DFT results

[RPBE] diffusion of the pair of substitutional Sb and a vacancy on Si sites along the coincidence interface of tetragonal MoSi2(110) with Ti-terminated TiN(111), matched at 4:9 surface cells, rotated by 0.1°, TiN strained by 0.9% and 0.6% (remark: the same calculation in r2SCAN missed its lab check; an idealized interface): point-defect segregation energy from bulk MoSi2 (negative if exothermic) = -1.20 eV
[DFT-r2SCAN] diffusion of the interstitial H along the (103)[010] symmetric tilt grain boundary in C11b MoSi2 (remark: not checked against measurements): point-defect segregation energy from bulk MoSi2 (negative if exothermic) = 0.05 eV